Compound & Space group & System & Theory & Remark & Result \\
\hline
La$_{2}$OS$_{2}$ & Ibam & - & r2SCAN meta-GGA & - & lattice parameter a 6.511 Å; lattice constant b 11.69 Å; lattice parameter c 5.937 Å \\
HfZrTi2S8 & C2/m & sheet, 1 layer & rVV10 & - & formation energy -1.46 eV/atom \\
Hf3CP & Cmcm & B substituting for C, 1 in 6 & PET-MAD-S 1.6 (machine-learned potential) & - & substitution energy E$_{sub}$ 1.12 eV \\
(010)-oriented Sn$_{2}$Te$_{5}$ surface & C2/m & film 8.6 angstroms in thickness & WC & - & computed bandgap 0.68 eV \\
(001)-oriented beta-CsBiS$_{2}$ surface & - & film 3.6 angstroms in thickness & SCAN+rVV10 & - & CBM depth below vacuum 2.19 eV \\
Mn$_{3}$Ga$_{4}$ & R$\bar{3}$m & neutral vacant gallium site (Va$_{Ga}$) (11-fold site), 28-atom host supercell, Ga-rich regime & GGA-PBEsol & - & formation energy E$_{f}$ 2.15 eV \\
(110)-oriented Ti$_{4}$CuGa$_{5}$ surface & P4/m & film 13.1 angstroms in thickness & HSE06 hybrid DFT & doubtful: it includes the strain energy of another functional's geometry & surface energy σ 2.19 J m-2 \\
Zr$_{3}$W$_{3}$N$_{4}$ & C2 & - & HSE06 hybrid DFT & doubtful: it includes the strain energy of another functional's geometry & formation energy -0.78 eV/atom \\
YZr$_{2}$Zn$_{9}$ & C2/m & - & GAM & - & D(E) averaged from about 0.4 eV below to about 0.4 eV above E$_{F}$ 0.667 states/eV per atom \\
(100)-oriented MnNiP surface & P4/nmm & film 8.4 angstroms in thickness & r²SCAN+rVV10 & - & surface energy σ 1.68 J m-2 \\
SrSnO3 & Cmcm & (110) surface, 6.1 Å film & SevenNet-l3i5 (machine-learned potential) & - & surface energy σ 0.91 J m-2 \\
Cd$_{3}$ZnSTe$_{3}$ & Amm2 & neutral vacant tellurium site (Va$_{Te}$) (next to 3 Cd and 1 Zn), 32-site supercell, all Δμ = 0 relative to the elemental phases & PET-OMat-S (machine-learned potential) & - & formation energy E$_{f}$ 1.59 eV \\